Calculated properties

Formula  Case  Functional  Remark  Binding energy (positive if bound) relative to 2 separate atoms of interstitial F 5.4 Å into the amorphous In<sub>3</sub>GaZn<sub>2</sub>O<sub>8</sub>, Fermi level at the VBM of amorphous In<sub>3</sub>GaZn<sub>2</sub>O<sub>8</sub> [eV]
missing O atom with 2 F atoms added, near the boundary of amorphous HfO<sub>2</sub> on amorphous In<sub>3</sub>GaZn<sub>2</sub>O<sub>8</sub>  a-In<sub>3</sub>GaZn<sub>2</sub>O<sub>8</sub> side of interface 1, d = 0.5 Å  r2SCAN  one site in one model; a lower structure may be missing; not checked against measurements  4.74